Crystal, System, Theory, Remark, Result
amorphous In-Zn oxide (In:Zn = 5:1), "H atom (neighbours Zn at 1.76 Å (which has 4 O), In at 2.01 Å (4 O); nearest O at 2.63 and 2.80 Å) at interstitial H (charge -1; as H on metal; nearest metals Zn at 1.8 Å, In at 2.0 Å, In at 3.3 Å, In at 3.3 Å and In at 3.4 Å)", HSE06 on r2SCAN geometries, "such values missed their lab check, which had only other elements; a learned potential made the glass; usually not the lowest form at this charge", ²H C_Q 0.050 MHz; η (EFG) 0.30
beta-Ga2O3, "Ca–vacancy defect pair (Ca_Ga–Vac_Ga), on Ga bonded to 4 O at 1.84 Å on average and Ga bonded to 6 O at 2.00 Å on average, magnetization 0 μB per cell at charge -2 and 1 μB per cell at charge -3, not the lowest-energy form at charge -2", HISS, one charge is never the lowest (negative U); may be a broken-symmetry spin state; the pair isn't bound at some charges; an unsure charge correction; the host also self-traps holes; such values missed their lab check, luminescence band width at 0 K for capture of a hole by the defect with charge -3 0.58 eV